DFT results

Crystal	Symmetry	Case	Functional	Remark	Computed band gap [eV]	experiment
Pd<sub>20</sub>AgAu<sub>3</sub>	I4/mmm, tetragonal	-	GGA-PBEsol	-	0.0	-
AgPbAsS3	P21/c	-	HISS+SOC	-	2.1	-
InSn	Pmmn, orthorhombic	(001) surface plane, t<sub>film</sub> = 20.1 Å	HSE	-	0.0	bulk InSn (phase not stated): band gap = 0 eV (a metal, no gap)
Rb<sub>2</sub>In<sub>2</sub>As<sub>2</sub>O	C2/m, monoclinic	-	HSE	-	1.6	-
AgCu3	Imma	(001) surface, 14.8 Å film	HSE	-	0.0	-
BaCaSn	Pnma	-	HSE03	-	0.5	-
Ti<sub>2</sub>Ta	P6/mmm, hexagonal	(10-11) surface plane, t<sub>film</sub> = 11.3 Å	r²SCAN	-	0.0	-
Fe2HfF8	I-42m	(110) surface, 3.5 Å film	HSE	doubtful: the run may have ended in a false, metastable or unconverged electronic or spin state	2.8	-